Calculated properties

Calculations on ZrCoSi [Pnma] with PBEsol yield a formation enthalpy of -0.94 eV atom⁻¹.
Calculations on Ta7Ti9N24 [R-3, #148] with r2SCAN yield a formation enthalpy of -1.40 eV atom⁻¹.
Calculations on V2Ge2N [P6_3/mmc, #194] with r2SCAN yield a formation enthalpy of -0.56 eV atom⁻¹.
Calculations on Mg5Sr7Si8O28 [P1, #1] with MS2 yield a formation enthalpy of -3.00 eV atom⁻¹.
With r2SCAN, we obtain for Zn2CdHg5S8 [P-42m, #111] a formation enthalpy of -0.47 eV atom⁻¹.
As measured, GeO2 (phase not stated) has a formation enthalpy of -1.86 eV/atom (298 K). Calculations on GeO2 [Fddd, #70] with HSE06 yield a formation enthalpy of -1.64 eV atom⁻¹.
With r2SCAN, we obtain for Sn2TlRbO3 [P2_13, #198] a formation enthalpy of -1.32 eV atom⁻¹.
With r2SCAN, we obtain for Pt3Ge [I4/mcm, #140] a formation enthalpy of -0.31 eV atom⁻¹.
Experimentally, SrO (Fm-3m) has a formation enthalpy of -141.1 kcal/mol (298 K). Calculations on rock-salt SrO [Fm-3m, #225] with PBEsol yield a formation enthalpy of -2.81 eV atom⁻¹.
Calculations on SnBaSi5N8 [Pmn2_1, #31] with HSE06 yield a formation enthalpy of -1.05 eV atom⁻¹.
Calculations on GaHfSb [P4/nmm, #129] with r2SCAN+rVV10 yield a formation enthalpy of -0.40 eV atom⁻¹.
Calculations on Hf2V3Si [P63/mmc] with r2SCAN yield a formation enthalpy of -0.34 eV atom⁻¹.